Computed values

tetragonal BaTiO3 (P4mm), (110) surface, ending in half a plane of O over BaTiO, from the bulk band edges
functional: r²SCAN
valence band maximum below the vacuum level: 6.02 eV